Simulation summary

Compound; Symmetry; Theory; Remark; Calculated E_CBM − E_VBM over the mesh k-points only (may exceed the true E_g, taken as 0 if below 0.1 eV) [eV]
Co2TeS2O8; C2/c; PBE+U; -; 3.10
Rb2Cr2Al2O7; P-3m1; PBE+U; -; 2.29
Rb3VTi7O17; Cm; r2SCAN; -; 0.64
VPt2Si3; Pmc21; PBE; -; 0.00
Cu4FeF7; F-43m; PBE+U; -; 0.34
Y9Fe10Si10; Immm; PBE; -; 0.00
Sm4NiCo2O10; I4/mmm; PBE+U; 4f levels left out; 0.00
ordered Na1.5Li0.5CrO3; C2/m; PBE+U; -; 1.03
Dy3Ni7B2; P63/mmc; PBE; 4f levels left out; 0.00
LuCrSn; Pnma; PBE; -; 0.00
Na2CaFeF7; Ima2; PBE+U; -; 4.12
SrV6O16; Amm2; PBE+U; -; 0.65
Tl4NiF7; F-43m; PBE+U; -; 0.00
EuGeSi3O9; P-6c2; PBE+U; -; 2.05
Li2CuFeO3; P42/mnm; PBE+U; -; 0.00
Ba3Cr2MoO9; P63/mmc; r2SCAN; -; 1.52
SmYFe17; R3m; PBE; 4f levels left out; 0.00
Li2MnP2O7; C2/c; r2SCAN; -; 2.75
Ti4CrBi2; I4/mcm; PBE; -; 0.00
MnCo3B4O12; R-3; r2SCAN; -; 0.00
RbMnHg3F9; P-6c2; r2SCAN; -; 0.23
FeRh6B3; Cm; PBE; -; 0.00
Ba2SrCo3O6; P6322; r2SCAN; -; 1.37
Co2Ta2VO8; C2/c; PBE+U; -; 1.30